Formula & Space group & Case & Method & Result \\
\hline
platinum dialuminide & - & (311) slab, about 7 Å thick, with In for the outermost Al & DFT-r2SCAN & work function 4.4 eV \\
ZrNb2VN4 & Pmm2 & - & DFT-HSE06 & density of states within about 0.4 eV of the Fermi level 0.302 states/eV per atom \\